| Formula | Symmetry | Theory | Remark | Result |
|---|---|---|---|---|
| MgHgSe2 | P-4m2 | r²SCAN+rVV10 | - | minimum CB to CB+1 separation ΔE_min around the CBM 2.62 eV; m*e along the lightest axis 0.12 m0; largest principal value of the conduction-band effective mass tensor 0.15 m0; energy of the lowest opposite-spin conduction state above the conduction band minimum 0.00 eV; vertical energy gap from the conduction band edge to the next band up 2.70 eV; closest approach in energy of the top valence band to the next lower band around the VBM 0.00 eV |
| Ag1 Al1 S1 Te1 | #9 | r²SCAN+rVV10 | - | minimum CB to CB+1 separation ΔE_min around the CBM 0.39 eV; m*e along the lightest axis 0.18 m0; largest principal value of the conduction-band effective mass tensor 0.20 m0; energy of the lowest opposite-spin conduction state above the conduction band minimum 0.00 eV; vertical energy gap from the conduction band edge to the next band up 0.46 eV; closest approach in energy of the top valence band to the next lower band around the VBM 0.33 eV |
| Ge1 In1 Na1 Se4 | #14 | r²SCAN+rVV10 | - | minimum CB to CB+1 separation ΔE_min around the CBM 0.16 eV; m*e along the lightest axis 0.24 m0; largest principal value of the conduction-band effective mass tensor 0.33 m0; energy of the lowest opposite-spin conduction state above the conduction band minimum 0.00 eV; vertical energy gap from the conduction band edge to the next band up 0.25 eV; closest approach in energy of the top valence band to the next lower band around the VBM 0.00 eV |
| Mg2ZnO3 | Immm | DFT (r2SCAN) | or more | minimum CB to CB+1 separation ΔE_min around the CBM 5.00 eV; vertical energy gap from the conduction band edge to the next band up 5.00 eV |